Computed values

[PET-OMAD-S (machine-learned potential)] In3P2As in C2: bulk modulus = 61 GPa
[PET-MAD-S 1.6 (machine-learned potential)] Al1 Rh4 in I4/m: bulk modulus = 221 GPa